DFT results

optB88-vdW gives neutral Hᵢ in TiMo₅Pt₂ [P-4m2] (32-atom cell, from the pure elements) (remark: doubtful: it includes the strain energy of another functional's geometry) an energy of formation of 0.1 eV.

HSE06 predicts that neutral Inᵢ in BaPtIn₃ [P4/nmm] (30-atom cell, from the pure elements) (remark: doubtful: it includes the strain energy of another functional's geometry) has an energy of formation of 1.1 eV.